Simulation summary

* Mg3Zn2O5 [I4/mmm], Bi substituting for Mg (site 1 of 2), 1 in 15: rev-vdW-DF2 (remark: doubtful: it includes the strain energy of another functional's geometry) substitution energy 6.99 eV
* Al3Ru2 [I4/mmm], Ga atom occupying an Al lattice site (Ga_Al) (next to 9 Al and 5 Ru), 1 out of 27: r2SCAN+D3(BJ) substitution energy 0.60 eV
* Ga2CuAgSe4 [I-4], Zn atom occupying an Ag lattice site (Zn_Ag), 1 out of 4: PBE+D3(BJ) (remark: doubtful: it includes the strain energy of another functional's geometry) substitution energy -0.02 eV
* Y2BNBr2, P atom occupying a N lattice site (P_N) in a sheet, 1 out of 4: GGA-PBE substitution energy 0.88 eV
* Fe3Sn [P63/mmc], Ge substituting for Sn, 1 in 6: GGA-PBEsol substitution energy -0.32 eV
* Hf2GeSiO8 [C2], Ta substituting for Hf (site 2 of 2), 1 in 4: PET-OMat-S (machine-learned potential) substitution energy 3.45 eV
* hexagonal La2O3, N atom occupying an O lattice site (N_O) (6-fold site), 1-in-18 doping, with +1% equibiaxial strain parallel to (0001): SevenNet-l3i5 (machine-learned potential) substitution energy 5.02 eV
* Co3GaSnS2 [R-3m], Al substituting for Ga, 1 in 4: GGA-PBE (remark: doubtful: it includes the strain energy of another functional's geometry) substitution energy -0.24 eV
* ordered Sn0.125Si0.375Ge0.5 [Amm2], Sb atom occupying a Sn lattice site (Sb_Sn), 1-in-4 doping, with -2% equibiaxial strain parallel to (001): GGA-PBE substitution energy 0.44 eV
* BaSi2 [P6/mmm], Y atom occupying a Ba lattice site (Y_Ba), 1 out of 12: GGA-PBEsol substitution energy 0.14 eV
* Pb2ZrTiO6 [P4mm], N substituting for O (next to 1 Zr), 1 in 18: GGA-PBEsol substitution energy 5.21 eV
* WTaS2Se2 [P3m1], As atom occupying a S lattice site (As_S) (next to 3 Ta), 1 out of 8: PET-OMat-S (machine-learned potential) (remark: doubtful: it includes the strain energy of another functional's geometry) substitution energy 2.14 eV
* V3Ga3N8 [Pm], Si atom occupying a N lattice site (Si_N) (site 3 of 8), 1 out of 16: AM05 (remark: doubtful: it includes the strain energy of another functional's geometry) substitution energy 1.58 eV
* Ga6PAs5 [P3m1], Si atom occupying a Ga lattice site (Si_Ga) (site 4 of 6), 1 out of 18: GGA-PBE (remark: doubtful) substitution energy 1.23 eV
* diamond-cubic Ge [Fd-3m], As substituting for Ge, 1 in 32: LDA substitution energy 0.69 eV
* Sn4MgGeO6 [Pmm2], F atom occupying an O lattice site (F_O) (next to 2 Mg), 1 out of 12: r²SCAN (remark: doubtful: it includes the strain energy of another functional's geometry) substitution energy -0.69 eV
* alpha-Si3N4, C atom occupying a N lattice site (C_N) (site 4 of 4), 1 out of 16: PET-OMat-S (machine-learned potential) substitution energy 3.75 eV
* 1T-TiS2, Sb atom occupying a S lattice site (Sb_S), 1-in-18 doping, with +1.5% equibiaxial strain parallel to (0001): PBE+D3(BJ) substitution energy 1.95 eV
* SiC [P3m1], Bi atom occupying a Si lattice site (Bi_Si) (site 3 of 5), 1 out of 20: r²SCAN (remark: doubtful) substitution energy 6.90 eV
* ZnCdMgO3 [Imm2], Sb atom occupying a Cd lattice site (Sb_Cd), 1 out of 5: GGA-PBEsol (remark: doubtful: it includes the strain energy of another functional's geometry) substitution energy 1.10 eV
* Bi3SbSe3Te3 [P1], Ti atom occupying a Bi lattice site (Ti_Bi) (site 1 of 3), 1 out of 9: PBE+D3(BJ) substitution energy -0.93 eV
* PtNiAl2 [I4/mmm], Au substituting for Pt, 1 in 8: r²SCAN substitution energy 1.64 eV
* WTa3N4 [P-6m2], Bi atom occupying a W lattice site (Bi_W), 1 out of 4: GGA-PBE substitution energy 4.02 eV
* AlZnPt6 [P4/mmm], Ga atom occupying an Al lattice site (Ga_Al), 1 out of 4: GGA-PBEsol substitution energy 1.07 eV
* Zn3Hg3S5Se [P3m1], In atom occupying a Zn lattice site (In_Zn) (site 3 of 3), 1 out of 9: SevenNet-l3i5 (machine-learned potential) substitution energy 0.41 eV
* Zn3CdMg2O6 [P3m1], Ga atom occupying a Cd lattice site (Ga_Cd), 1 out of 4: GGA-PBE (remark: doubtful) substitution energy -0.08 eV
* KO3Br [R3m], Rb substituting for K, 1 in 7: LDA substitution energy -0.05 eV
* Hf2CSn MAX phase, Al atom occupying a Sn lattice site (Al_Sn), 1 out of 8: GGA-PBEsol substitution energy 0.22 eV
* C [R-3m], substitutional O (O_C) (site 2 of 2), 1 out of 64: LDA (remark: doubtful: it includes the strain energy of another functional's geometry) substitution energy 2.27 eV
* VScSi2S2 [P4mm], Cr atom occupying a vanadium lattice site (Cr_V), 1 out of 4: PET-OMat-S (machine-learned potential) substitution energy 1.20 eV
* ordered Mg0.5Zn0.5O [P-4m2], Cu atom occupying a Mg lattice site (Cu_Mg), 1-in-8 doping, with +2% equibiaxial strain parallel to (001): GGA-PBE substitution energy 4.89 eV
* InBP2 [R3m], Te atom occupying a P lattice site (Te_P) (4-fold site), 1 out of 14: AM05 (remark: doubtful: it includes the strain energy of another functional's geometry) substitution energy 1.80 eV